Calculations on a sheet of Hf2TeSe3 [P-3m1] (2 layers) with DFT-LDA yield an E_vac − EF of 5.3 eV.
With DFT (PBE), we obtain for RuNiSnSi(100) surface [Pmn2_1] (film 3.7 angstroms in thickness) an E_vac − EF of 4.6 eV.
With r2SCAN+D3(BJ)-ATM, we obtain for a neutral Al vacancy in AlGaN2 [P-4m2] (32-atom cell) (remark: doubtful: the cell, or its vacuum, may be too small for this result) a calculated largest energy gap near the Fermi level of 1.340 eV and a calculated energy gap between occupied and unoccupied states of 0.721 eV.
Calculations on Ba2SrSn3O9 [P-3m1] with DFT (PBE) yield a density of 6.686 g cm⁻³, a mean nearest-neighbour distance of 2.241 Å, a unit-cell edge length a of 5.869 Å, a cell parameter along the c axis of 7.181 Å, an average distance d_avg from Ba to the 12 nearest atoms of 2.943 Å and an average distance d_avg from Sr to the 12 nearest atoms of 2.915 Å.
With DFT (PBEsol), we obtain for Hf2TiCN2 [P3m1] a density of electronic states g(E) within roughly 0.4 eV on either side of the Fermi level of 0.298 states/eV per atom.
Calculations on IrTe2 [C2/m] with DFT-LDA (remark: doubtful: it includes the strain energy of another functional's geometry) yield a heat of formation of -0.2 eV atom⁻¹.
With DFT (PBEsol), we obtain for ScTaO4 [I-4m2] an elastic constant C13 of 123.9 GPa, an elastic constant C33 of 188.9 GPa, an elastic constant C44 of 32.33 GPa, a Poisson's ratio (Hill) of 0.358, an aggregate compressional wave velocity VP of 6.406 km/s and a transverse sound velocity vt of the polycrystalline aggregate of 3.009 km/s.
Calculations on ZnCl2 [R-3m] with GLLB-SC yield a calculated lowest direct bandgap of 6.818 eV.